First-principles data

## Cu3Sn2Bi(10-10) (space group P6_3/mmc, #194), 3.6 Å film
hybrid DFT (HSE06) results
remark: doubtful: the k-mesh, or the interpolation on it, may be too coarse
work function Φ: 4.36 eV

## La2Zn2SiGe (space group C222_1, #20)
MACE-MPA-0 (machine-learned potential) results
volume: 22.9 Å³/atom

## GaNbO4 (gallium orthoniobate) (space group Pnc2, #30), (0 1 0) facet, 9.3 Å film
DFT-PBEsol results
IP: 8.70 eV

## InGa2P2Sb (space group Cm, #8), neutral vacancy on the phosphorus sublattice (next to 2 Ga and 2 In), 36-atom cell
DFT (r2SCAN) results
calculated largest gap near EF: 0.271 eV
calculated energy gap between occupied and unoccupied states: 0.000 eV

## PtNiAgAl3 (space group P3m1), neutral Ag interstitial, 24-atom cell
r2SCAN+SOC results
remark: doubtful: a label or description may not fit the structure that was computed
average DOS within approximately ±0.4 eV of the Fermi level: 0.337 states/eV per atom

## LiYI4 (space group P2/m, #10), nanosheet, 1 layer
HSE06+D3 results
cleaving energy: 0.12 J m-2

## Cs2TlRhCl6 (space group Fm-3m, #225), selenium-on-chlorine substitution, 1 in 24
r2SCAN+D3(BJ) results
M_tot per cell: 1 μ_B
largest local magnetic moment (spin contribution): 0.404 μ_B

## MnPd5Bi (space group P4/mmm, #123), neutral vacancy on the manganese sublattice, 28-atom cell, from the pure elements
DFT (r2SCAN) results
remark: doubtful: it includes the strain energy of another functional's geometry
ΔEf: 2.73 eV

## Ni2Ge (dinickel germanide) (space group P6_3/mmc, #194), chromium-on-germanium substitution, 25% Cr
HSEsol results
spin polarisation near the Fermi level: -5.54 %
largest local magnetic moment (spin contribution): 3.117 μ_B

## ZrV2 (space group P63/mmc), (10-10) surface, 13.4 Å film
DFT (r2SCAN) results
average DOS within approximately ±0.2 eV of the Fermi level: 1.519 states/eV per atom

## FePd3Cu(1 0 0) (space group Cmcm, #63), 5.8 Å film
PET-OMat-S (machine-learned potential) results
surface energy σ: 1.64 J m-2

## L12 TiIr3 (space group Pm-3m, #221)
HISS results
calculated band-gap energy: 0.00 eV

## SrTa4O11 (space group P6_322, #182), antimony-on-tantalum substitution (site 1 of 2), 1 in 8
hybrid DFT (HSE06) results
remark: doubtful: it includes the strain energy of another functional's geometry
substitution energy E_sub: 5.59 eV

## GaAlP2(11-20) (space group R-3m, #166), 3.8 Å film
DFT (LDA) results
CBM depth below vacuum: 4.60 eV

## InAl9Sb10 (space group P1, #1), tin-on-aluminum substitution (site 9 of 9), 1 in 18
MACE-MPA-0 (machine-learned potential) results
substitution energy E_sub: 0.61 eV

## Ba2Ir2BSn2 (space group C2/m, #12), nickel-on-iridium substitution, 1 in 8
DFT-PBEsol results
substitution energy E_sub: 0.67 eV